Calculated properties

According to DD-PBE0, hydrogen interstitial defect in amorphous In-Ga-Zn oxide of metal composition In:Ga:Zn = 10:1:1 (177-atom sample no. 1, Fermi level at the conduction band minimum, against ½H2) (remark: a learned potential made the glass; not checked against measurements) has a formation energy at the most stable site in charge state +1 of -1.58 eV and a ΔE_f(q = -1) at the lowest-energy site, with q = -1 limited to the hydride of 0.61 eV.
At the RPBE//rev-vdW-DF2 level, adsorbed Ru(PF3)3 on Al-terminated RuAl(100) (remark: the same calculation in rev-vdW-DF2 missed its lab check; some starts fell apart, so it may be short-lived) shows a formation energy relative to Ru(s), HF(g), PH3(g) and H2(g) of -6.12 eV.